First-principles data

1. Pt3Bi2Se2 in No. 199, Te substituting for Se, sublattice concentration 1/8: GGA-PBEsol density of states within about 0.4 eV of the Fermi energy 0.275 states/eV per atom
2. MnFeAs in No. 216: r²SCAN (remark: doubtful) density of states within about 0.2 eV of the Fermi energy 0.811 states/eV per atom, average band velocity magnitude at EF 1.313 10⁵ m/s, degree of spin polarisation around EF 95.08 %, elastic stiffness constant C11 37.28 GPa, elastic stiffness constant C12 -23.40 GPa, elastic stiffness constant C44 64.52 GPa
3. RbGeO6I in No. 149, neutral interstitial Rb, 27-atom supercell: HSE calculated width of the largest electronic gap close to EF 3.939 eV, calculated highest occupied to lowest unoccupied eigenvalue gap 0.000 eV
4. Ti3AuAl2 (010) surface in No. 65, 11.7 Å thick layer: MS-PBEl density of states within about 0.2 eV of the Fermi energy 1.145 states/eV per atom
5. Fe2NiGa inverse Heusler alloy, neutral Ni vacancy, 32-atom supercell: GGA-PBEsol density of states within about 0.4 eV of the Fermi energy 0.716 states/eV per atom, degree of spin polarisation around EF -16.84 %, highest spin moment of any atom 2.604 μB
6. Ca3PdIn3Ge2 (10-10) surface in No. 189, 6.3 Å thick layer: GAM (remark: doubtful: it includes the strain energy of another functional's geometry) specific surface energy 0.68 J m-2
7. In2GaAl3Sb6 in No. 115, neutral In vacancy, pure-element reservoirs, 24-atom supercell: r²SCAN E_form 2.97 eV
8. TiTa2NbMo4 in No. 166: r²SCAN lattice parameter a 4.533 Å, cell length c 22.14 Å